compound & theory & remark & result \\
\hline
P4/nmm SnO(001) on Cmc21 SrBi2Ta2O9(100) & r2SCAN+rVV10 & - & work of separation 0.481 J/m²; shortest distance across 2.76 Å; interface dipole -1.19 eV \\
Nb2GaC (10-10) [P6_3/mmc] covered by LaSb (100) [Fm-3m] & r2SCAN+rVV10 & - & work of separation 1.21 J/m²; shortest distance across 2.62 Å; contact potential -0.312 eV \\
ZnSe (110) [F-43m] covered by Fe2B (101) [I4/mcm] & r2SCAN+rVV10 & this method failed a lab check: work of separation & work of separation 1.33 J/m² \\
MgTiO3 (0001) [R-3] covered by FeNi3 (111) [Pm-3m] & r2SCAN+rVV10 & this method failed a lab check: work of separation & work of separation 0.984 J/m² \\